DFT results

r²SCAN gives N_O in a-InGaZnO4 (0 charge state, N coordinated to one Zn at 1.95 Å and two Ga at 1.99 and 2.03 Å) (remark: a learned potential made the glass) a Bader charge of that N of -1.14 e.
rev-vdW-DF2 on r²SCAN+rVV10 geometries predicts that one triplet O2 molecule in hydrogenated a-SiC containing 42 atom % H (Si40C44H60 supercell) (bottleneck geometry for a single cell: centre to nearest atom of the empty glass 1.46 Å, shortest guest–glass separation O···H 2.11 Å) (remark: not checked against measurements; the glass is a bond-switching model; the search can miss sites where the gas takes an electron or reacts; the gas is partly an ion, which semilocal DFT favours; another electronic state may be lower) has a barrier to permeation (highest point of the easiest path through the glass, relative to the free gas) of 1.48 eV and a barrier to diffusion (highest point of the easiest path through the glass, relative to the lowest site) of 1.31 eV.
r²SCAN+rVV10 predicts that As incorporated on the N sublattice (As_N) in h-boron nitride (P63/mmc) has a unpaired electrons (charge +1) of 1, a unpaired electrons (charge 0) of 0.0, a unpaired electrons (charge -1) of 1 and a local moment on the As atom (charge -1, in its PAW sphere) of 0.01 μB.
r²SCAN gives Pd incorporated on the Zr sublattice (Pd_Zr) in ZrO2 (zirconium(IV) oxide) (Pca21) a Bader charge of the Pd atom (defect charge +1) of 1.56 e, a Bader charge of the Pd atom (defect charge 0) of 1.50 e, a Bader charge of the Pd atom (defect charge -1) of 1.29 e, a Bader charge of the Pd atom (defect charge -3) of 0.63 e and a Bader charge of the Pd atom (defect charge -4) of 0.14 e.
ωB97M-V//PBE0-D3(BJ) predicts that the gas-phase reaction [Zn(NiPr2)2]2 → 2 Zn(NiPr2)2 (remark: not checked against measurements) has a dissociation enthalpy at 298 K of 91.7 kJ/mol, a Gibbs energy of reaction at 298 K and 1 bar of 17 kJ/mol, a Gibbs energy of reaction at 500 K and 1 bar of -31 kJ/mol and a Gibbs energy of reaction at 700 K and 1 bar of -76 kJ/mol.
GGA-PBEsol predicts that cation-deficient wurtzite Zn0.67Mg0.33O with 2.08% of cation sites vacant to compensate Y on 4.17% of cation sites (fully relaxed, single Zn29Mg16Y2O48 SQS, single domain) (remark: the same calculation in r2SCAN+rVV10 missed its lab check) has a piezoelectric constant d33 of 20.2 pm/V, a piezoelectric constant d31 of -8.4 pm/V, a piezoelectric constant d15 of -9.7 pm/V and a piezoelectric constant d33,f of a clamped film (along c) of 10.19 pm/V.
RPBE//rev-vdW-DF2 predicts that the CHCCH adsorbate on Ru(10-11) (remark: the same calculation in rev-vdW-DF2 missed its lab check) has a formation energy (against CH4(g) and H2(g)) of 3.37 eV.
HSE06 gives Sr3Al2Ge2 (Immm) (crystal structure from r²SCAN, cell edges a, b, c in order of increasing length) a ballistic conductance per area (across the (111) plane) of 0.218 ×10¹⁵ S/m².
scalar-relativistic r²SCAN predicts that a neutral Pd atom interacting with a neutral Pb atom in vacuum (lowest-energy electronic solution found) has a highest occupied orbital energy (1.5 Å apart) of -4.11 eV, a highest occupied orbital energy (1.6 Å apart) of -3.94 eV, a highest occupied orbital energy (1.8 Å apart) of -4.26 eV, a highest occupied orbital energy (2 Å apart) of -4.34 eV, a highest occupied orbital energy (2.2 Å apart) of -4.32 eV and a highest occupied orbital energy (2.4 Å apart) of -4.25 eV.
CCSD(T)//ωB97X-D3(BJ) predicts that the gas-phase reaction e + Rh(CO)(N2) → N2⁺ + Rh(CO) + 2e (remark: not checked against measurements; some of this molecule's thresholds have a large triples correction) has a thermochemical threshold energy at 0 K of 16.38 eV.
r²SCAN on r²SCAN+rVV10 geometries predicts that a C atom (in C9H10O2Ru; bonded to 2 H, C and Ru) of reacted RuCpEt(CO)2 (inserted into a surface Si-N bond) on amorphous Si3N4 surface with 4.3 NH2 and 4.3 NH groups per nm² (adsorption density 0.86 nm⁻²) (remark: one small patch, and a learned potential made the glass; the surface is metastable, as it has a lower form; other products may be lower) has a Bader charge of C (ground state) of -0.06 e, a Bader charge of C (with the core hole, counting its charge) of -1.03 e and an adsorbate's gain of Bader electrons with the core hole (which overstates the charge transfer) of 0.14.
ωB97M-V without VV10//ωB97X-D3(BJ) predicts that gaseous Si(NMe2)3(OEt) (name: tris(dimethylamino)(ethoxy)silane) has a dipole moment of 0.98 D.
RPBE//rev-vdW-DF2 predicts that the reaction SiClCH3* → SiCH3* + Cl* on Si-terminated IrSi(011) (axes b < a < c) (remark: not checked against measurements) has a reaction energy (each species adsorbed separately) of -0.20 eV.
PBEsol on r²SCAN geometries predicts that Nb on Rh's site at the top of the slip by 1/6[11-2] on (111) in Rh (elemental rhodium) (Fm-3m) (remark: not checked against measurements) has a segregation energy (on the site nearest the fault plane, negative if bound) of -0.023 eV and a segregation energy (on the lowest site near the fault, negative if bound) of -0.146 eV.
optB88-vdW//r²SCAN+rVV10 gives the reaction [C6H6N]* + Hf(MeCp)2Me2 → Me* + [C6H6N]Hf(MeCp)2Me (Hf(MeCp)2Me2 = dimethylbis(methylcyclopentadienyl)hafnium) at a full inhibitor layer of aniline (bound by aniline + OH* → C6H6N* + H2O; 4.2 per nm²), less one molecule per cell, on non-crystalline HfO2 with 6.7 surface OH groups per square nanometer (1.19 nm² supercell) (remark: not checked against measurements; one patch of a glass that a learned potential made) a reaction energy (from the separated reactants to the adsorbed products) of -0.75 eV and a reaction energy (from the separated reactants to the separated products) of 0.75 eV.
r²SCAN+rVV10 gives the tetragonal polymorph of HfO2 (P42/nmc) with 6.25% of its cations replaced by Sr, one cation plane normal to the polar phase's b axis being filled before the adjacent one is started, and 3.12% of its O sites left vacant to balance the charge (relaxed lattice, Hf30Sr2O62 simulation cell) (remark: the tetragonal cell is distorted, and is tetragonal only on average) an effective coordination number of Sr of 7.9, a mean bond length of Sr of 2.520 Å, an effective coordination number of Hf of 6.7, a mean bond length of Hf of 2.136 Å, an effective coordination number of O of 3.4 and a mean bond length of O of 2.141 Å.
detailed balance with unit sticking on rev-vdW-DF2 predicts that atomic F adsorbed on Al-terminated Al3Ti(110) (remark: this method missed its lab check on binding energies) has a log10 of the desorption rate constant in s⁻¹ (200 °C) of -42.4, a log10 of the desorption rate constant in s⁻¹ (300 °C) of -32.5 and a log10 of the desorption rate constant in s⁻¹ (400 °C) of -25.5.
r²SCAN predicts that S substituting for Mo at the coincidence interface of tetragonal MoSi2(110) with Si-terminated 3C-SiC(111) (substitutional solute on the Mo sublattice at 0.6 Å from the interfacial plane, 0.71 nm² per solute, 4:9 supercell matching, rotation 0.1°, in-plane strain in SiC of -2% and -2.3%) (remark: not checked against measurements; an idealized interface, with no sites tried inside the SiC; the solute relaxes over 1 Å off that site) has a segregation energy from a substitutional site in bulk MoSi2 (negative if bound) of -3.17 eV.
r²SCAN predicts that non-polar orthorhombic (Pbcn) HfO2 with Mo on 6.25% of the cation sites and charge-compensating vacancies on 3.12% of the cation sites (fully relaxed, single Hf29Mo2O64 SQS) (remark: not checked against measurements) has an energy relative to the polar Pca21 phase of 6.6 meV per formula unit.
r²SCAN-D4//ωB97X-D3(BJ) predicts that dissociative ionization of gaseous CuCl(PF3) into Cu(PF3) + Cl⁺ + 2 e⁻ by electron impact (remark: not checked against measurements) has a thermochemical threshold energy at 0 K of 18.09 eV.
ωB97X-D3(BJ) gives the vapor-phase ligand metathesis of Rh(CH2CHCH2)(CO)2 with Si2H6 giving RhH(CO)2 and CH2CHCH2SiH2SiH3 a transition-state entropy at 298 K and 1 bar (relative to the separated reactants, singlet path, step 2 of 2) of -180.3 J/(mol K) and a zero-point contribution to the transition-state enthalpy (relative to the separated reactants, singlet path, step 2 of 2) of 8.5 kJ/mol.
optB88-vdW//rev-vdW-DF2 predicts that Nb(CH3O)2 surface species on a NbSi2(10-12) slab with silicon termination (remark: the same calculation in rev-vdW-DF2 missed its lab check) has a formation energy (against Nb(s), CH4(g), H2O(g) and H2(g)) of -0.64 eV.
LDA + Kubo-Greenwood on PBEsol geometries gives randomly placed Ti vacancies in TiN (titanium(III) nitride) (Fm-3m) (mean over directions with stationary atoms, defect-to-lattice-site ratio 5.8:100, or 12% of the titanium positions) (remark: not checked against measurements) a residual resistivity of 62.0 μΩ cm and a residual resistivity per defect concentration of 11 μΩ cm per % of sites.
r²SCAN+rVV10 predicts that a single Cu adatom on the Mo_0.75Co_0.25 top layer of Mo(110) (remark: this method missed its lab check on metal adatoms; the added element's arrangement is assumed) has an adsorption energy from the free atom (negative if bound) of -3.849 eV.